formula  case  theory  remark  passivation reaction energy (negative if exothermic) exchanging atoms with Ge and α-Ga (Fermi level at mid-gap of In0.5Ga0.5As) [eV]
Ga dangling bond (backed by three As) with Ge in place of the Ga near the interface of Al2O3 on In0.5Ga0.5As(110)  depth 0.8 Å in In<sub>0.5</sub>Ga<sub>0.5</sub>As, interface 2 = lower (110) In<sub>0.5</sub>Ga<sub>0.5</sub>As face meeting Al<sub>2</sub>O<sub>3</sub>  r2SCAN  one site in one model; not checked against measurements  0.95